With RPBE, we obtain for Ni-Al divacancy in Al₃Ni₂ (P3̄m1) (remark: not checked against measurements) a complex binding energy (Al vacancy and Ni vacancy, positive means attraction) of 0.51 eV.